Calculated properties

At the DFT-r2SCAN level, tetragonal La₂MnIr₃Si₄ [P-4m2] shows a plasma frequency of 2.91 eV, a rms Fermi velocity of 3.16 ×10⁵ m/s, a resistivity times mean free path of 21.0 ×10⁻¹⁶ Ω m², a lowest plasma frequency of 1.32 eV, a highest plasma frequency of 3.44 eV and a resistivity times mean free path along best axis of 15.4 ×10⁻¹⁶ Ω m².
According to DFT-r2SCAN, monoclinic BaPd₂S₄ [P2₁/m] has an elastic constant (C46) of -4.2 GPa.
At the DFT-r2SCAN level, orthorhombic BiCuSnS₄ [Imma] shows a wavelength (dip in reflectance) of 700 nm and a reflectance (dip in reflectance) of 28 %.
At the r2SCAN+U level, orthorhombic CdFeSnO₄ [Imma] shows a largest spin moment within a sphere of 3.47 μB and a best other order less best altermagnet of -6.8 meV per magnetic atom.